{"compound": "3C-SiC:NV⁻ (side Sn, back Ge, strain ε = (+0.9%, +2%, −1.6%))", "method": "PBE spin-spin tensor", "zero-field splitting D [MHz]": 1578, "rhombic splitting E [MHz]": 41.9}
{"compound": "negatively charged NV center in diamond at a strain of (+0.5%, +0.5%, 0%)", "method": "VASP (PBE)", "zero-field splitting D [MHz]": 2889, "rhombic splitting E [MHz]": 0.489, "contact coupling a of ¹³C at C1 [MHz]": 93.4, "dipolar coupling b of ¹³C at C1 [MHz]": 26.5}